Computed values

Q: What does PBEsol give for Fe substituting for Ga (site 6 of 7) in Ga7AlP2As6 [R3m] (1 in 21) (remark: doubtful: it relaxed to a cell whose proportions differ from the given one's by over 8%)?
A: The energy of substitution is 1.92 eV.

Q: What does r²SCAN give for a Pb-for-Zn substitution in stannite Cu2ZnSnS4 (1 out of 4)?
A: The energy of substitution is 1.86 eV.

Task: estimate the r2SCAN+SOC result for a Ti-for-Sn substitution in ordered HfSn0.5Ge0.5O4 [#35] (1 out of 4).
Answer: energy of substitution -4.44 eV

Q: What does PBEsol give for an Al-for-Pt substitution in CaYPt2 [#225] (1 out of 16) (remark: doubtful)?
A: The energy of substitution is 1.80 eV.